Compound & Symmetry & System & Functional & Result \\
\hline
HfTiGe$_{2}$O$_{8}$ & C2/m, no. 12 & lattice parameters set to HfSnGe$_{2}$O$_{8}$ values & hybrid DFT (HSE06) & calculated minimum direct band gap 2.939 eV \\
CaCoZn$_{3}$ & Pm$\bar{3}$m, no. 221 & at 15 GPa & DFT-PBEsol & electronic DOS in a window of about ±0.2 eV centered on the Fermi energy 0.398 states/eV per atom \\
NbMoRuCo$_{3}$ & R3m, no. 160 & - & DFT (r2SCAN) & total magnetic moment per atom 0.9 μB per atom \\
SiH3Br & Cmc21 & - & HSEsol & calculated minimum direct band gap 6.011 eV; m$_{h}$* (harmonic average over directions) 1.501 m_e \\
PdPtSi$_{2}$ & P4mm, no. 99 & - & MACE-MPA-0 (machine-learned potential) & second-order elastic constant C$_{44}$ 71.78 GPa; VRH Poisson's ratio 0.331 \\
HfCr$_{3}$C$_{2}$N$_{2}$ & C2/m, no. 12 & - & r²SCAN+rVV10 & electronic DOS in a window of about ±0.2 eV centered on the Fermi energy 0.391 states/eV per atom \\
BaPt$_{3}$Cu$_{2}$ & P6/mmm, no. 191 & - & HSEsol & second-order elastic constant C$_{33}$ 254.8 GPa; second-order elastic constant C$_{44}$ 61.01 GPa; VRH Poisson's ratio 0.297; polycrystalline longitudinal sound velocity 4.198 km/s; shear sound speed (polycrystalline) 2.257 km/s; Debye temperature from elastic constants 288.6 K \\
Ag$_{10}$AlCd & C2/m, no. 12 & ε$_{biax}$ = -0.75% in the (010) plane & TM & electronic DOS in a window of about ±0.4 eV centered on the Fermi energy 0.282 states/eV per atom \\